{"compound": "TiSi2 (Strukturbericht C54), (113) twin boundary, Mo on Ti site", "system": "areal solute density 1/0.72 nm⁻², indices referred to a cell with a < b < c", "method": "DFT-PBEsol", "remark": "not checked against measurements", "segregation energy from a substitutional site in bulk TiSi2 (negative if bound) (most stable site) [eV]": 0.00}